[HSE06] Fe6SiGe2 (space group No. 189), (10-10) facet, 22.3 Å thin film (remark: doubtful: it includes the strain energy of another functional's geometry): specific surface energy = 1.22 J m⁻²
[PET-MAD-S 1.6 (machine-learned potential)] BaAg2 (space group P6/mmm), (11-20) surface, 9.6 Å film: specific surface energy = 0.65 J m⁻²